Simulation summary

amorphous HfO2 between TiN(001) electrodes, Hf atom (bonded to 5 O at 2.02 to 2.21 Å, 1 H at 2.14 Å and 1 N at 2.42 Å; bonded to the added H; 2.5 Å into the amorphous HfO2 from the electrode's outer plane) at interstitial H (1.6 Å into the amorphous HfO2 from the electrode's outer plane) in a stack
functional: PBEsol ΔSCF on r2SCAN geometries
remark: atoms' shifts narrowly missed their lab check; one small model of the interface; the stack has a lower, rebuilt form; includes a wider rearrangement of the stack; atoms move off their sites; a final state screened by an electron from the metal, up to 1 eV under the poorly screened one; the oxide's binding energies are probably too high
offset of the solid's Fermi-referenced Hf 4f binding energy from the vacuum-referenced Hf 4f ionization energy of gaseous HfF₄: -8.22 eV